DFT results

When Y migration by the vacancy mechanism in IrAl [Pm-3m] (on Al's site, paired with a vacancy of Al) is calculated with PBEsol on r2SCAN geometries (remark: not checked against measurements), the impurity–vacancy binding energy (positive if attractive) is 0.04 eV.